Calculations on monoclinic Fe2 N1 S3 (C2/m, no. 12) (C2/m order with 50% unlike pairs) with BEEF-vdW (remark: doubtful: it includes the strain energy of another functional's geometry) yield an energy relative to the ordered Pm structure of -17.42 meV/atom.
Calculations on rhombohedral Al3 Ga1 Ge4 Se4 (R$\bar{3}$m, no. 166) with HSE06+D3 yield an energy relative to the ordered Pm structure of -0.798 meV/atom.
Calculations on VMo3B4 (Cmc21) (Cmc21 order with 50% unlike pairs) with DFT-LDA (remark: doubtful: it includes the strain energy of another functional's geometry) yield an energy relative to the ordered Pm structure of 2.973 meV/atom.
With B3PW91, we obtain for monoclinic Ag1 Cu1 Se4 Y2 (C2/m, no. 12) (C2/m order with 0% unlike pairs) (remark: doubtful: it includes the strain energy of another functional's geometry) an energy relative to the ordered Pm structure of 4.490 meV/atom.
Calculations on orthorhombic ordered Mg$_{0.5}$Zn$_{0.5}$O (Pmn2$_{1}$, no. 31) with MACE-MPA-0 (machine-learned potential) yield an energy relative to the ordered Pm structure of 1.856 meV/atom.
Calculations on monoclinic Ge1 Ni1 Rh1 Si3 (P2$_{1}$/m, no. 11) with optPBE-vdW (remark: doubtful: it includes the strain energy of another functional's geometry) yield an energy relative to the ordered Pm structure of 0.324 meV/atom.
Calculations on triclinic ordered Ta$_{0.5}$Nb$_{0.5}$S$_{2}$ (P1, no. 1) with vdW-DF-cx (remark: doubtful: it includes the strain energy of another functional's geometry) yield an energy relative to the ordered Pm structure of 0.754 meV/atom.
Calculations on triclinic Ba1 Br4 H2 Sr1 (P1, no. 1) (P1 order with 58% unlike pairs) with r2SCAN meta-GGA yield an energy relative to the ordered Pm structure of 5.574 meV/atom.